Computed values

Formula  Space group  System  Theory  Remark  Result
Al3 As1 P2  Imm2, No. 44  -  PET-MAD-S 1.6 (machine-learned potential)  without LO-TO splitting  ω<sub>max</sub>(Γ) 429 cm-1
magnesium zinc oxide (MgZnO<sub>2</sub>)  P-4m2, No. 115  -2% axial strain in the [001] direction  r2SCAN meta-GGA  -  unit-cell parameter a 3.267 Å; c-axis lattice parameter 4.412 Å; ρ 4.292 g/cm³; mean nearest-neighbour distance 1.966 Å; shortest Mg–neighbor distance in the first coordination shell 1.961 Å; distance from Mg to its farthest first-shell neighbor 1.961 Å